Within the Wannier-Mott model (on r2SCAN's masses and permittivity), scandium iridium sulfide (Sc3IrS6) [Fdd2, #43] (remark: by the Wannier-Mott model) is found to have a calculated binding energy of the exciton associated with the optical gap of 0.10 eV.

Within the Wannier-Mott model (on r2SCAN's masses and permittivity), cesium thulium cadmium telluride (CsTmCdTe3) [Cmcm, #63] (remark: by the Wannier-Mott model; 4f levels left out) is found to have a calculated binding energy of the exciton associated with the optical gap of 0.09 eV.

PbSrSeS [P4/mmm, #123] was studied in the Wannier-Mott model (on r2SCAN's masses and permittivity) (remark: by the Wannier-Mott model), where its calculated binding energy of the exciton associated with the optical gap equals 0.01 eV.

Within the Wannier-Mott model (on r2SCAN's masses and permittivity), Ca3PbS4 [Cmmm] (remark: by the Wannier-Mott model) is found to have a calculated binding energy of the exciton associated with the optical gap of 0.11 eV.

chalcopyrite-type ZGP was studied in the Wannier-Mott model (on r2SCAN's masses and permittivity) (remark: by the Wannier-Mott model), where its calculated binding energy of the exciton associated with the optical gap equals 0.02 eV.

Within the Wannier-Mott model (on r2SCAN's masses and permittivity), Hf3Sr4Ba2O10S2 [Cmce, #64] (remark: by the Wannier-Mott model) is found to have a calculated binding energy of the exciton associated with the optical gap of 0.24 eV.

Ga2MgSiP4 [I-4, #82] was studied in the Wannier-Mott model (on r2SCAN's masses and permittivity) (remark: by the Wannier-Mott model), where its calculated binding energy of the exciton associated with the optical gap equals 0.03 eV.

Within the Wannier-Mott model (on r2SCAN's masses and permittivity), BeGeAs2 [I-42d] (remark: by the Wannier-Mott model) is found to have a calculated binding energy of the exciton associated with the optical gap of 0.03 eV.